Computed values

Formula, Symmetry, Case, Functional, Remark, Formation enthalpy [eV]
W3Mo4, "I4/mmm, no. 139", "neutral W vacancy (V_W) (next to 8 Mo), 35-atom host supercell, W-rich regime", MACE-MPA-0 (machine-learned potential), -, 2.88
BaPt2Sb2, "C2/m, no. 12", "neutral Sb vacancy (V_Sb) (4-fold site), 40-atom cell, μ_i = μ_i(pure element)", PBEsol, doubtful, 1.55